DFT results

formula	case	functional	remark	intrinsic-atomic-orbital (IAO) charge of Si (ground state) [e]
SiO₂ layer on the (111) surface of silicon	Si atom (bonded to 3 O at 1.63 to 1.64 Å and 1 Si at 2.38 Å; 1.4 Å from the defect's centre; 2.4 Å into the amorphous SiO2 from the interface) at an O vacancy (charge 0; 2.2 Å into the amorphous SiO2 from the interface) in a stack	HSE06	one small model of the interface	1.38
4H-SiC(1-100)/SiO₂ interface structure	Si atom (bonded to 4 O at 1.60 to 1.64 Å; 4.0 Å into the amorphous SiO2 from the interface) in a stack	HSE06	one small model of the interface	1.85